First-principles data

When V₃Ru₂Ga₂ in R3̄m is calculated with DFT (PBEsol), the D(E) averaged from about 0.2 eV below to about 0.2 eV above EF is 0.535 states/eV per atom.
When a (110) film of TiMnRhGe (ca. 13 Å thick) is calculated with DFT (r2SCAN), the maximum atom-resolved spin moment is 4.243 Bohr magnetons.